First-principles data

crystal; space group; case; method; remark; result
Po3Se; No. 229; -; DFT-r2SCAN; -; formation enthalpy 0.09 eV per atom
BaCaIrGa(11-20); No. 160; t_film = 4.3 Å; DFT-HSE06; -; computed electronic band gap 0.00 eV
La3PAs2; Immm; (001) surface, 19.3 Å film; DFT (LDA); -; mean density of states in a window of roughly ±0.2 eV centred on E_F 0.246 states/eV per atom
ordered Hf0.875Zr0.125N; No. 2; neutral v_Hf defect (site 4 of 4), supercell size: 32 atoms, reference: pure elements; DFT-HSE06; doubtful: it includes the strain energy of another functional's geometry; defect formation energy 1.52 eV